| Formula | Space group | Case | Theory | Remark | Result |
|---|---|---|---|---|---|
| CuAlSe2 (copper aluminum diselenide) | P42/m, tetragonal | (101) surface plane, 16.7-Å-thick slab | r2SCAN+D3(BJ) | - | CBM depth below vacuum 3.57 eV |
| Ga5AlN5As | Cm | neutral Ga vacancy (site 1 of 5), 36-atom cell, from the pure elements | GGA-PBEsol | - | formation enthalpy 0.85 eV |
| Fe9Al2In10 | C2, monoclinic | - | GGA-PBEsol | - | average distance d_avg from Al to the 6 nearest atoms 2.622 Å; average distance d_avg from In to the 6 nearest atoms 2.742 Å |
| Ga4NP2As | P-4m2, tetragonal | neutral Ga-on-As antisite, periodic cell with 32 atoms | GGA-PBEsol | doubtful: the moment doesn't fit the electron count, so bands are partly filled on this k-mesh | total magnetic moment per cell 0.653 μB; largest local spin magnetic moment μ_spin 0.079 μB |
| In2GaN3 | C2221 | neutral Ga vacancy, 24-atom cell | r²SCAN | - | total magnetic moment per cell 3 μB; largest local spin magnetic moment μ_spin 0.680 μB |
| Ni4ZnO5 (100) | C2/m, monoclinic | 12.8-Å-thick slab | rigid-ion Morse (force field) | not the ground state | E_surf 2.96 J m-2 |
| CoNi3 | P4/mmm, tetragonal | - | MEAM (force field) | - | min. optical phonon freq. at Γ (imag. as negative) 150.0 cm⁻¹ |
| Mn3Ir2Pt10Ga | Pmm2 | close pair | GGA-PBEsol | - | electronic density of states near the Fermi level (within about 0.4 eV) 0.787 states/eV per atom; spin polarisation of the electronic states near the Fermi level 35.38 %; total magnetic moment per cell 11.57 μB; largest local spin magnetic moment μ_spin 3.740 μB; binding energy E_b of the defect pair (negative for attraction) -0.038 eV |
| rock-salt YP | Fm-3m | S substituting for P, 1 in 16 | LAK | - | electronic density of states near the Fermi level (within about 0.4 eV) 0.106 states/eV per atom |
| C54-titanium disilicide | - | Ag replacing Si, substitution level 1/24 | HSE | - | electronic density of states near the Fermi level (within about 0.4 eV) 0.330 states/eV per atom |
| MnNi3Ga2 (10-10) | P-3m1, trigonal | 3.5-Å-thick slab | DFT-LDA | doubtful: it includes the strain energy of another functional's geometry | E_surf 2.21 J m-2 |
| WMoSe2Te2 | - | neutral Te vacancy in a sheet, periodic cell with 36 atoms | DFT-LDA | - | calculated largest energy gap near the Fermi level 0.948 eV; calculated HOMO-LUMO energy gap ΔE_HL 0.948 eV |
| Hf3P (100) | I-4, tetragonal | 10.6-Å-thick slab | HSE | doubtful: it includes the strain energy of another functional's geometry | E_surf 2.11 J m-2 |
| Nb8Ir (100) | I4/mmm, tetragonal | 19.4-Å-thick slab | HSE | doubtful: it includes the strain energy of another functional's geometry | E_surf 2.97 J m-2 |
| CoPt4Ni3 | C2/m, monoclinic | neutral Ni-on-Pt antisite (next to 6 Ni and 6 Pt), periodic cell with 24 atoms | r²SCAN | - | electronic density of states near the Fermi level (within about 0.4 eV) 0.740 states/eV per atom; spin polarisation of the electronic states near the Fermi level -53.65 %; total magnetic moment per cell 17.61 μB; largest local spin magnetic moment μ_spin 2.110 μB |
| L12 TiIr3 | - | As replacing Ir, substitution level 1/24 | r²SCAN | - | substitution energy E_sub 0.30 eV |